First-principles data

At the DFT-r2SCAN level, orthorhombic In2GaSb2As (space group Imm2) shows a ΔH_f of -0.26 eV atom⁻¹. According to DFT (LDA), Cu2ScGaO4 (space group P-3m1) has a ΔH_f of -2.06 eV atom⁻¹.